InNi2PdSb in P3m1, no. 156 by WC => density of states N(E) averaged over approximately E_F ± 0.2 eV 0.551 states/eV per atom